First-principles data

Ba7H12Cl2 in P-6; r²SCAN; DOS effective mass m<sub>d</sub>* of the conduction band 4.3 mₑ; 300 K effective density of conduction-band states N<sub>C</sub> 2.2e+20 per cm³; gap to the next-higher conduction band 0.04 eV; valence-band hole effective mass 3.7 mₑ; hole DOS effective mass 6.7 mₑ; effective DOS N<sub>v</sub> (T = 300 K) 4.4e+20 per cm³